We ran binary-encounter-Bethe (BEB) theory on Hartree-Fock orbitals with an ωB97M-V threshold on gaseous CuCp2 (name: bis(cyclopentadienyl)copper) (remark: not checked against measurements; its ionization threshold is unsure; Hartree-Fock's electronic state may differ from DFT's) and found that its total electron impact ionisation cross-section at 8 eV is 0.114 Å², its total electron impact ionisation cross-section at 10 eV is 1.14 Å², its total electron impact ionisation cross-section at 12 eV is 2.61 Å², its total electron impact ionisation cross-section at 15 eV is 4.71 Å², its total electron impact ionisation cross-section at 20 eV is 9.36 Å² and its total electron impact ionisation cross-section at 30 eV is 16.4 Å². When the reaction Ir(acac)* → Ir* + acac* on Al/Ir-terminated IrAl(110) (acac: acetylacetonate) is calculated with optB88-vdW//rev-vdW-DF2 (remark: this method puts whole depositions too far uphill), the reaction energy at infinite separation of the adsorbed species is 0.03 eV. We ran HISS + transition-state theory with a kT/h prefactor on oxygen vacancy near the a-Al2O3/a-InGaZnO4 interface (5.1 Å into the amorphous Al2O3 from interface 1, total charge +2, reaction: H in the O vacancy + H on a nearby anion → the vacancy + H2) (remark: one path at one site in one model; not checked against measurements) and found that its order of magnitude, log10(k/s⁻¹), of the forward rate with zero-point vibrational energy correction at 125 °C is -8.5, its order of magnitude, log10(k/s⁻¹), of the forward rate with zero-point vibrational energy correction at 400 °C is 0.4, its log10(k_reverse [s⁻¹]) at 125 °C, incl. ZPE is 6.6 and its log10(k_reverse [s⁻¹]) at 400 °C, incl. ZPE is 9.4. We ran r²SCAN on the Se_Si–F_i pair in diamond cubic Si (space group Fd-3m, cubic) (charge 0, C1 but nearly Cs symmetry, atom: the defect's F, with 1 Si as neighbours) (remark: a nearby empty level may soften the modes too much) and found that its on-site force constant along the stiffest axis (all other atoms fixed) is 31.3 eV/Å², its intermediate principal value of the onsite force-constant tensor Φ_ii (all other atoms clamped) is 1.49 eV/Å² and its on-site force constant along the softest direction (all other atoms fixed) is 0.60 eV/Å².